Simulation summary

Formula & Symmetry & System & Functional & Remark & log10 P (permeability in atoms/m/s, T = 100 °C) & log10 P (permeability in atoms/m/s, T = 400 °C) & log10 P (permeability in atoms/m/s, T = 800 °C) \\
\hline
Ti5Si3 & P63/mcm & O migration by the interstitial mechanism, in the fastest direction, along [001], under 1 bar of O2, as if the solution stayed dilute and no compound formed & PBEsol + harmonic transition-state theory on rescaled r²SCAN geometries and vibrations & not checked against measurements; beyond the dilute limit, so only a formal value & 58.6 & 40.0 & 31.5 \\